Computed values

CCSD(T)//ωB97X-D3(BJ) run on loss of I⁻ from ZnBrI on gas-phase electron attachment to leave neutral ZnBr (remark: not checked against measurements) finished: thermochemical reaction threshold ΔE(0 K) = 0.33 eV